Calculated properties

compound  system  functional  remark  energy of solution per solute atom at the most favorable site with respect to gas-phase H$_2$ [eV]
one additional H atom incorporated in an amorphous Ru$_{80}$P$_{20}$ matrix  one simulation cell, energetically preferred site, four Ru atoms at 1.81, 1.87, 1.90 and 2.08 Å, ZPE neglected  PBEsol on rescaled r2SCAN geometries  the same calculation in r2SCAN missed its lab check on diffusion barriers; a learned potential made the glass  -0.17